Calculated properties

compound; space group; case; method; result
Ag7Au3In2; No. 65; -; r²SCAN; average interband dielectric loss factor ε″ over the 800–2500 nm band 39
Mn3Ni; P63/mmc; -; r²SCAN; "Mn 3d PDOS per atom integrated over occupied states 5.6; centre of gravity of the occupied Mn 3d states with respect to the Fermi energy -3.30 eV; Ni 3d PDOS per atom integrated over occupied states 8.9; centre of gravity of the occupied Ni 3d states with respect to the Fermi energy -2.20 eV"
K2NpS6Sc2; No. 12; -; r2SCAN+rVV10; magnetic moment per atom 0.00 μB/atom
NiPd2Y6; No. 14; -; r²SCAN; magnetic moment per atom 0.10 μB/atom
Ga3RhY3; No. 12; -; r²SCAN; "Im ε_inter at ħω = 0.5 eV 51; Im ε_inter at ħω = 0.75 eV 41; Im ε_inter at ħω = 1 eV 30; Im ε_inter at ħω = 1.25 eV 28; Im ε_inter at ħω = 1.5 eV 21; Im ε_inter at ħω = 2 eV 16"
Sn3BrF5; P21/c; -; r²SCAN; "zz component of the Br electric-field-gradient tensor in its principal axis system 2.86 ×10²¹ V/m²; η_Q(Br) 0.69; Br quadrupolar coupling magnitude 21.4 MHz; position of the highest-frequency peak in the bromine NQR spectrum 11.5 MHz"
NbTe6V2; No. 12; -; r2SCAN+rVV10; magnetic moment per atom 0.00 μB/atom
PtInGe; C2/m; -; r²SCAN; bulk modulus B 114 GPa
IrMg4Zn; No. 140; 193Ir Mössbauer spectroscopy; r²SCAN; isomer shift at Ir nuclei with respect to a metallic Ir absorber 0.74 mm/s
RbNaSnF6; P-31c; -; r²SCAN; E_f -2.95 eV/atom
BaO3Pd; No. 186; -; r²SCAN; "B/G 2.63; speed of sound (longitudinal) 4.05 km s⁻¹; shear wave velocity 2.03 km s⁻¹; Debye sound velocity v_D 2.28 km s⁻¹; Θ_D 275 K; minimum lattice thermal conductivity 0.74 W/m-K"
La2P4Pd3Pt; No. 115; -; r²SCAN; "zz component of the La electric-field-gradient tensor in its principal axis system -3.39 ×10²¹ V/m²; η_Q(La) 0.36; La quadrupolar coupling magnitude 16.9 MHz; position of the highest-frequency peak in the lanthanum NQR spectrum 3.57 MHz"
InN2SY4; No. 187; -; r²SCAN; "nearest-neighbour Y–N distance 2.43 Å; nearest-neighbour Y–S distance 2.79 Å; nearest-neighbour Y–In distance 3.28 Å"
C8H6Br2N2S; Pca21; -; r2SCAN+rVV10; "avg. Bader charge (C) 0.22 e; avg. Bader charge (H) 0.11 e; avg. Bader charge (N) -1.27 e; avg. Bader charge (S) 0.41 e; avg. Bader charge (Br) -0.14 e"
C6H9KO8; No. 4; -; r2SCAN + spin-orbit coupling; "spin splitting of the valence band 1 meV; spin-orbit-induced spin splitting in the conduction band 0.00 meV"
GeLa2Pd6; No. 166; -; r²SCAN; E_f -0.85 eV/atom
AuCuGe2Y2; No. 156; -; r²SCAN; "Im ε_inter at ħω = 0.5 eV 12; Im ε_inter at ħω = 0.75 eV 12; Im ε_inter at ħω = 1 eV 11; Im ε_inter at ħω = 1.25 eV 13; Im ε_inter at ħω = 1.5 eV 21; Im ε_inter at ħω = 2 eV 41"
Hf3NZr; No. 221; -; r²SCAN; calculated E_g (with SOC) 0.00 eV
Au3InLa2Zn4; No. 115; -; r²SCAN; "C11 106 GPa; C12 76.0 GPa; C13 80.9 GPa; C33 114 GPa; C44 33.4 GPa; C66 13.0 GPa"
BiBrMoO4; No. 12; -; r²SCAN; "E_above_hull 12 meV/atom; cohesive energy 4.65 eV/atom; mass density 5.49 g/cm³; formation energy with SOC -1.630 eV/atom"
Eu2H6Ru; No. 225; -; r²SCAN; magnetic moment at the Eu site 6.76 μ_B
Cs3KRu2O8; P-3m1; -; HSE06; "largest sphere-integrated Ru moment magnitude 0.81 μ_B; largest sphere-integrated O moment magnitude 0.18 μ_B"
Ga2La2Ni4Y; No. 12; -; r²SCAN; density of states at the Fermi level 0.61 per eV per atom
B2K3LuO6; No. 58; -; r²SCAN; "B quadrupolar coupling magnitude 2.55 MHz; position of the highest-frequency peak in the boron NQR spectrum 1.28 MHz"